| crystal | functional | remark | 0 K thermochemical threshold energy [eV] |
|---|---|---|---|
| gas-phase electron-impact dissociative ionization GeF2(NH2)2 + e⁻ → F⁺ + GeF(NH2)2 + 2e⁻ | ωB97M-V//ωB97X-D3(BJ) | not checked against measurements | 22.97 |